* Sc₇BCl₁₂ in R3, V_Cl⁰, Wyckoff position 9b (0.05, 0.18, 0.85), in the Cl-rich limit: DFT-r2SCAN formation energy without structural relaxation 4.42 eV, Δμ_tot 1 μ_B
* AlZrPt₂(101̄1) surface in P6₃/mmc, terminated by half a plane of Al, with Zr beneath: DFT-r2SCAN direction-averaged surface stress (tensile positive) 0.4 N/m
* Cu₄SiP₈ in I4₁/a, C_P, 16f site, fractional coordinates 0.15, 0.48, 0.1: r2SCAN with HSE06 band edges acceptor ionization energy (-1/0) 0.07 eV, (-1/0) CTL below the CBM 1.85 eV
* AlSe₂ in C2/m: DFT-HSE06 calculated electronic band gap of a single layer 1.85 eV
* wurtzite gallium arsenide in P6₃mc, V_As: r2SCAN with HSE06 band edges (remark: further charges may be stable) (-1/+1) CTL above the VBM 0.59 eV, (-1/+1) CTL below the CBM 0.75 eV, (-3/-1) CTL above the VBM 0.79 eV, (-3/-1) CTL below the CBM 0.55 eV
* HfO2 in P42/nmc, Eu on Hf's site: r2SCAN with HSE06 band edges (remark: further charges may be stable) zero-phonon line for hole capture in charge state -2 4.15 eV, relaxation energy E_rel (hole capture, initial charge -2) 0.89 eV, average phonon energy for hole capture in charge state -2 63 meV, lower-bound Huang-Rhys factor for capture of a hole by the defect with charge -2 14.1, classical barrier height E_b for nonradiative h⁺ capture at q = -2 2.98 eV, luminescence band maximum for radiative capture of a hole by the defect with charge -2 3.26 eV
* magnesium pyrovanadate(001) surface in C2/c, Mg-terminated, with O beneath: DFT-r2SCAN Mg surface-atom displacement along the outward normal, referenced to the slab center -1.08 Å
* CuNi₃(100) surface in P4/mmm, terminated by half a plane of Ni, with NiCu beneath: DFT-r2SCAN direction-averaged surface stress (tensile positive) 2.0 N/m
* c-indium(III) oxide, Bi_In, Wyckoff position 24d at (0.28, 0, 0.25): r2SCAN with HSE06 band edges (remark: further charges may be stable) (+1/+2) CTL above the VBM 1.54 eV, (+1/+2) CTL below the CBM 1.05 eV, (0/+1) CTL above the VBM 1.82 eV, donor ionization energy (0/+1) 0.78 eV
* L21 InAu₂Sm(111) surface, terminated by half a plane of In, with Au beneath: DFT-r2SCAN In surface-atom displacement along the outward normal, referenced to the slab center -0.30 Å
* BaMg3TiN4 in Cm, Al on Mg's site, site 2a at 0.65 0 0.83: r2SCAN with HSE06 band edges (remark: further charges may be stable) no. of unpaired electrons for defect charge +1 0.00, no. of unpaired electrons for defect charge 0 1
* V₂MgAg₂BaO₈(101̄0) surface in P3̄, terminated by AgO (out of AgVO₂), with VO (out of AgVO₂) and O beneath: DFT-r2SCAN direction-averaged surface stress (tensile positive) 0.2 N/m
* θ-aluminum oxide, diffusion of interstitial Sn, 4+ charge state: DFT-HSE06 (remark: r2SCAN's barrier changed by +0.51 eV from the smaller supercell to the larger, so it may not be converged in the cell's size; In r2SCAN a form with the displaced host atom further from the guest, or the host further rearranged, lies up to 0.4 eV below the lowest compact form; The r2SCAN search in 100 sites also met a path whose top is at only about 1.6 eV) migration barrier along [0 0 1] 2.28 eV
* Te₂O₃F₂(001) surface in P1̄, F-terminated, with OF beneath: r2SCAN+rVV10 F surface-atom displacement along the outward normal, referenced to the slab center 0.01 Å
* ferruccite (sodium fluoroborate) in Cmcm, (001) surface plane, F-terminated, with NaBF₂ beneath, from the bulk band edges: DFT-r2SCAN ionization potential 9.89 eV
* Cu₂CaS₂ in P3̄m1, Cl_S: r2SCAN with HSE06 band edges (remark: further charges may be stable) (-1/+1) CTL above the VBM 2.38 eV, (-1/+1) CTL below the CBM 0.04 eV
* MnNaK₂O₄(111) surface in Fddd, O-terminated, with K and MnO beneath, from the bulk band edges: DFT-HSE06 electron affinity χ 1.99 eV
* Ga₂NiNd(131) surface in Cmmm, Ni-terminated, with Ga beneath: DFT-r2SCAN Ni surface-atom displacement along the outward normal, referenced to the slab center -0.45 Å
* wurtzite-derived Mg₂PN₃, V_N⁰, 4a site (0, 0.39, 0.12), N-rich conditions: DFT-r2SCAN E_f 4.44 eV
* YNb3S6 in P63/mcm, (10-11) surface, ending in Nb over S, S, Nb, S and Y, from the bulk band edges: DFT-r2SCAN ionization potential 3.85 eV
* GaCdSbSe in R3m, Si_Ga, at the allowed chemical potentials that minimize its formation energy: r2SCAN+rVV10 with HSE06 band edges defect formation energy at the valence band maximum (q = +1) 0.10 eV, defect formation energy at the valence band maximum (q = 0) 1.06 eV
* VCu₃TeS₃(101̄1) surface in R3m, terminated by half a plane of Cu, with 2 S beneath, from the bulk band edges: DFT-HSE06 electron affinity χ 3.20 eV
* Al2Se3 in Cc, interstitial Se: r2SCAN+rVV10 with HSE06 band edges (0/+2) CTL above the VBM 0.41 eV, (0/+2) CTL below the CBM 2.56 eV, (-2/0) CTL above the VBM 2.47 eV, (-2/0) CTL below the CBM 0.50 eV
* MnH₂CPO₆ in C2/m, V_C⁰, C-rich regime: r2SCAN+U E_f 3.01 eV
* Mn₃MgCu₂O₈ in P4₃32: DFT-r2SCAN shortest Mn–O bond length 1.90 Å, shortest Cu–O bond length 1.98 Å, shortest Mg–O bond length 2.07 Å
* NaLaGa4S8 in Fddd, Mg on Ga's site, site 32h at 0.09 0.3 0.25: r2SCAN with HSE06 band edges acceptor ionization energy (-1/0) 0.66 eV, (-1/0) CTL below the CBM 2.57 eV
* Pb2B2O5 in P1, Eu on Pb's site, site 1a at 0.66 0.47 0.66: r2SCAN with HSE06 band edges (0/+1) CTL above the VBM 1.77 eV, donor ionization energy (0/+1) 1.99 eV, acceptor ionization energy (-1/0) 3.62 eV, (-1/0) CTL below the CBM 0.14 eV
* zirconium silicate in I4₁/amd, Y_Zr-N_O: DFT-HSE06 (remark: N_O–Y_Zr(+4) may not be converged; the host may rearrange around N_O–Y_Zr(+4)) metastable (+3/+4) CTL above the VBM 1.53 eV, metastable (+3/+4) CTL below the CBM 4.92 eV
* ScBaRbSi₃O₉ in P2₁/c, Rb_Ba: r2SCAN with HSE06 band edges (remark: further charges may be stable) acceptor ionization energy (-1/0) 1.53 eV, (-1/0) CTL below the CBM 4.97 eV
* Al₃GaN₄ in P4̄3m, Nᵢ, at the allowed chemical potentials that minimize its formation energy: r2SCAN with HSE06 band edges (remark: further charges may be stable) defect formation energy at the valence band maximum (q = +3) 2.81 eV, defect formation energy at the valence band maximum (q = +2) 2.87 eV, defect formation energy at the valence band maximum (q = +1) 3.56 eV, defect formation energy at the valence band maximum (q = 0) 5.89 eV, defect formation energy at the valence band maximum (q = -1) 9.22 eV, defect formation energy at the valence band maximum (q = -2) 14.71 eV
* ZrAuIn in F-43m, (311) surface, ending in Au over Zr, from the bulk band edges: DFT-r2SCAN ionization potential 4.04 eV
* baddeleyite (zirconium dioxide), Sr_Zr-C_O: DFT-HSE06 metastable (+2/+3) CTL above the VBM 2.16 eV, metastable (+2/+3) CTL below the CBM 3.04 eV, metastable (+1/+2) CTL above the VBM 3.29 eV, metastable (+1/+2) CTL below the CBM 1.92 eV, metastable (0/+1) CTL above the VBM 3.21 eV, metastable donor ionization energy (0/+1) 2.00 eV